With rev-vdW-DF2, we obtain for the elementary step Al(CH3)* → Al* + CH3* on the (10-11) surface of ruthenium (remark: this method puts whole depositions too far uphill) a reaction energy for separately adsorbed reactants and products of -0.19 eV.
Calculations on MoOF3(a) → MoF3(a) + O(a) on the Mo(110) facet with RPBE//rev-vdW-DF2 (remark: this method puts whole depositions too far uphill) yield a reaction energy for separately adsorbed reactants and products of -0.37 eV.
Calculations on the reaction BCl* → B* + Cl* on Ir(111) with RPBE//rev-vdW-DF2 (remark: not checked against measurements) yield a reaction energy for separately adsorbed reactants and products of 0.99 eV.
With rev-vdW-DF2, we obtain for cyclo[C(CCH2)CHCHCHCH]* → cyclo[C(CCH2)CCHCHCH]* + H* on Ru/Si-terminated CsCl-type RuSi(110) (remark: not checked against measurements) a reaction energy for separately adsorbed reactants and products of -0.07 eV.
With rev-vdW-DF2, we obtain for the dissociation of CHC* into CH* and C* on Si-terminated RhSi(011) (MnP structure, lattice parameters b < a < c) (remark: not checked against measurements) a reaction energy for separately adsorbed reactants and products of 1.56 eV.
Calculations on the reaction GeH4 → GeH3* + H* on Cl/Si0.5Ge0.5(100)-(2×1) (two Cl per dimer, one on each atom) (1.22 nm² periodic slab model) with rev-vdW-DF2//r2SCAN+rVV10 (remark: not checked against measurements; one random arrangement of the alloy) yield a reaction energy from the separated reactants to the adsorbed products of 0.37 eV.
Calculations on ZnCl2(a) → ZnCl(a) + Cl(a) on the Co(0001) facet with rev-vdW-DF2 (remark: this method puts whole depositions too far uphill) yield a reaction energy for separately adsorbed reactants and products of -0.66 eV.
With rev-vdW-DF2//r2SCAN+rVV10, we obtain for the reaction [C6H6N]* + TaCl5 → Cl* + [C6H6N]TaCl4 at a full inhibitor layer of aniline (bound by aniline → C6H6N* + ½ H2; 5.4 per nm²), less one molecule per cell, on bare Cu(111) (1.48 nm² cell) (remark: not checked against measurements) a ΔE, separated reactants → separated products of -0.78 eV.
With ωB97M-V//r2SCAN+rVV10, we obtain for the reaction MeSH → SMe* + H* (by S-H scission, opening one of the surface's Si-O bonds; MeSH = methanethiol) on model SiOCH: methylated a-SiO2, 2.8 Si-CH3 nm⁻², 1.4 OH nm⁻² (1.45 nm² periodic slab model) (remark: not checked against measurements; one patch of a glass that a learned potential made; the slab may have a lower form) a reaction energy from the separated reactants to the adsorbed products of -0.28 eV.
With RPBE//r2SCAN+rVV10, we obtain for the etch step *AlCl + *Cl → AlCl2(g) (the Al is an adatom, and takes Cl from the terrace) on RuAl(110) at a terrace Cl density of 1.0 per nm² (in-plane supercell area: 1.00 nm2) (remark: not checked against measurements; its electronic state is in doubt; r2SCAN+rVV10's magnetism here may be an artefact; the open-shell product is less sure) a ΔE_rxn including desorption of the products of 2.78 eV and an energy change on desorption of the gaseous product of 2.67 eV.
With r2SCAN+rVV10//rev-vdW-DF2, we obtain for the reaction SiCl4* → SiCl3* + Cl* on Rh(111) (remark: not checked against measurements; the slab's lower magnetic state isn't used) a reaction energy for separately adsorbed reactants and products of -2.08 eV.
Calculations on the reaction [C2H2N3]* + Hf(NMe2)4 → NMe2* + [C2H2N3]Hf(NMe2)3* (Hf(NMe2)4 = tetrakis(dimethylamido)hafnium) at a full inhibitor layer of 1,2,4-triazole (bound by triazole + OH* → C2H2N3* + H2O; 4.2 per nm²) on amorphous HfO2 with 6.7 OH per nm² (1.19 nm² cell) with optB88-vdW//r2SCAN+rVV10 (remark: not checked against measurements; one patch of a glass that a learned potential made) yield a reaction energy from the separated reactants to the adsorbed products of -1.24 eV.
With r2SCAN+rVV10, we obtain for the reaction O-[C6H15Si]* + MoCl5 → O-MoCl4* + [C6H15Si]Cl at a full inhibitor layer of butyl(dimethylamino)dimethylsilane (bound by SiMe2(nBu)(NMe2) + H* → SiC6H15* + C2H7N; 2.7 per nm²), less one molecule per cell, on OH-terminated amorphous Al2O3 (7.2 OH nm⁻²) (1.11 nm² periodic slab model) (remark: not checked against measurements; one patch of a glass that a learned potential made; the reference layer relaxed to a lower form; the slab has a lower form) a reaction energy from the separated reactants to the adsorbed products of -1.44 eV and a ΔE, separated reactants → separated products of -1.17 eV.
With r2SCAN+rVV10, we obtain for the reaction N-H* + Ru(acac)3 → N-Ru(acac)2* + Hacac (Ru(acac)3 = tris(acetylacetonato)ruthenium) at a full inhibitor layer of acetic acid (bound by AcOH + NH2* → C2H3O2* + NH3; 4.3 per nm²), less one molecule per cell, on amorphous Si3N4, surface groups: 4.3 NH2/nm² + 4.3 NH/nm² (1.16 nm² periodic slab model) (remark: not checked against measurements; its edge-sharing tetrahedra may be unusually reactive; one patch of a glass that a learned potential made; the slab has a lower form) a ΔE, separated reactants → separated products of 0.86 eV.
With PBE0-D3(BJ) on r2SCAN+rVV10 geometries, we obtain for the reaction Si-O + H2 → Si-H + H-O of one molecule with one Si-O bond in amorphous organosilicate dielectric (SiCOH) with a CH2 bridge fraction of 0.25 (model composition Si32C16O48H32) (representative scissile bond of 1.63 Å, attacked Si center 4-fold coordinated by O, departing O 2-fold by Si with a bond angle of 144°) (remark: the same calculation in r2SCAN+rVV10 missed its lab check on reaction energies; the glass is a bond-switching model) a reaction energy relative to the gas-phase molecule and the pristine glass (negative = exothermic) of 1.41 eV.
With RPBE//rev-vdW-DF2, we obtain for the decomposition of chemisorbed or physisorbed TiNBr2 to surface-bound TiNBr and Br on N/Ti-terminated TiN(100) (remark: this method puts whole depositions too far uphill) a reaction energy for separately adsorbed reactants and products of 0.94 eV.
Calculations on the decomposition of chemisorbed or physisorbed SiH2I to surface-bound SiH2 and I on Co/Si-terminated CoSi(100) with optB88-vdW//rev-vdW-DF2 (remark: not checked against measurements) yield a reaction energy for separately adsorbed reactants and products of 0.18 eV.
With RPBE//r2SCAN+rVV10, we obtain for the reaction Cl* + H* → HCl(g) (recombinative desorption) at two neighbouring atoms of a step's edge (Si-Cl and Si-H) on otherwise hydrogen-terminated Si(001) 2x1 surface with non-rebonded SB-type steps (4.73 nm² simulation cell) (remark: not checked against measurements; its electronic state is in doubt) an energy change of reaction, final state = separated products of 2.55 eV.
With optB88-vdW//r2SCAN+rVV10, we obtain for the reaction O-H* + Ru(tmm)(CO)3 → O-Ru(CO)3(tmm·H)* (Ru(tmm)(CO)3 = tricarbonyl(trimethylenemethane)ruthenium) at a full inhibitor layer of acetic acid (bound by AcOH + OH* → C2H3O2* + H2O; 5.7 per nm²), less one molecule per cell, on wurtzite CoO(0001) with 5.7 bridging OH per nm² (a model of cobalt's native oxide) (1.40 nm² cell) (remark: not checked against measurements; other bonds change too; this method nearly closes the oxide's gap) a reaction energy from the separated reactants to the adsorbed products of -1.06 eV.
With HSE06-D3(BJ)//r2SCAN+rVV10, we obtain for the reaction [C4H12NSi]* + Ru(tmm)(CO)3 → [C4H12NSi]Ru(tmm)(CO)2* + CO (Ru(tmm)(CO)3 = tricarbonyl(trimethylenemethane)ruthenium) at a full inhibitor layer of bis(dimethylamino)dimethylsilane (bound by SiMe2(NMe2)2 + H* → SiC4H12N* + C2H7N; 3.1 per nm²), less one molecule per cell, on OH-terminated amorphous Ta2O5 (4.7 OH nm⁻²) (1.27 nm² periodic slab model) (remark: not checked against measurements; one patch of a glass that a learned potential made; the slab has a lower form) a reaction energy from the separated reactants to the adsorbed products of 0.77 eV and a ΔE, separated reactants → separated products of 0.78 eV.
Calculations on the reaction Mo(NH3)(Cp)* → Mo(NH3)* + (Cp)* on Mo/N-terminated β-Mo2N(001) with rev-vdW-DF2 (remark: this method puts whole depositions too far uphill) yield a reaction energy for separately adsorbed reactants and products of 0.00 eV.
Calculations on the W(CH3)F5* + H* → WF5* + CH4* step on the (110) surface of W with optB88-vdW//rev-vdW-DF2 (remark: this method puts whole depositions too far uphill) yield a reaction energy for separately adsorbed reactants and products of -0.83 eV.
With RPBE//rev-vdW-DF2, we obtain for the reaction SiH2OCH(CH2N(CH3)2)(CH3)* → SiHOCH(CH2N(CH3)2)(CH3)* + H* on Ni/Si-terminated NiSi(010) (axes b < a < c) (remark: not checked against measurements) a reaction energy for separately adsorbed reactants and products of -0.55 eV.
Calculations on the CH3CH(CH2)NCHCNCCH2* → CH3CH(CH2)NCHCNC* + CH2* reaction on nickel-terminated δ-Ni2Si(100) (axes b < a < c) with RPBE//rev-vdW-DF2 (remark: not checked against measurements) yield a reaction energy for separately adsorbed reactants and products of 0.41 eV.
With RPBE//r2SCAN+rVV10, we obtain for the reaction O-H* + O-Hf(NMe2)3* → (O)2Hf(NMe2)2* + HNMe2 (later ligand exchange; following O-H* + Hf(NMe2)4 → O-Hf(NMe2)3* + HNMe2; the grafted Hf is bonded to two O of the surface) on hydroxylated monoclinic ZrO2(-111) surface with a bridging OH density of 4.5 nm⁻² (1.33 nm² simulation cell) (remark: not checked against measurements) an E_rxn to the isolated products, best site sampled of -0.29 eV.
With optB88-vdW//rev-vdW-DF2, we obtain for the decomposition of chemisorbed or physisorbed CH2 to surface-bound CH and H on Hf/N-terminated HfN(100) (remark: not checked against measurements; the program warned about an electronic state) a reaction energy for separately adsorbed reactants and products of 0.70 eV.
With optB88-vdW//rev-vdW-DF2, we obtain for the reaction Al(CH3)(Cp)* → Al(CH3)* + (Cp)* on Al-terminated Al3Ti(110) (remark: this method puts whole depositions too far uphill) a reaction energy for separately adsorbed reactants and products of -0.06 eV.
Calculations on cyclo[C(CH)CHCHCHCH]* isomerization to CHCHCHCHCCH* over Si-terminated PtSi(011) (indexed with b < a < c) with r2SCAN+rVV10//rev-vdW-DF2 (remark: not checked against measurements) yield a reaction energy for separately adsorbed reactants and products of 0.27 eV.
Calculations on CHOH(a) → COH(a) + H(a) on the Si-terminated (111) face of CoSi2 with rev-vdW-DF2 (remark: not checked against measurements) yield a reaction energy for separately adsorbed reactants and products of 0.31 eV.
With r2SCAN+rVV10, we obtain for the reaction Al-O + H2O → Al-OH + H-O of one molecule with one Al-O bond in a-Zr2Al2O7 (attack on Al with 4 O ligands, at one bond of length 1.75 Å selected for a low TS, leaving O attached to 2 Al and 1 Zr at 108° and 112° relative to the bond) (remark: this method missed its lab check on reaction energies; a learned potential made the glass; other bonds change too; the search is unsure in glasses with a metal; the molecule falls apart with no barrier; the attacked bond doesn't fully break) a reaction energy relative to the gas-phase molecule and the pristine glass (negative = exothermic) of -0.49 eV.
With rev-vdW-DF2//r2SCAN+rVV10, we obtain for the reaction HfCl4 → HfCl3* + Cl* at a full inhibitor layer of (dimethylamino)trimethylsilane (bound by SiMe3(NMe2) + H* → SiC3H9* + C2H7N; 3.4 per nm²) on OH-terminated amorphous InGaZnO4 (6.9 OH nm⁻²) (1.16 nm² periodic slab model) (remark: not checked against measurements; one patch of a glass that a learned potential made; the slab has a lower form) a reaction energy from the separated reactants to the adsorbed products of 0.88 eV.
Calculations on the reaction Zn(acac)* → Zn* + acac* on Ni(111) (acac: acetylacetonate) with r2SCAN+rVV10//rev-vdW-DF2 (remark: this method puts whole depositions too far uphill) yield a reaction energy for separately adsorbed reactants and products of -0.04 eV.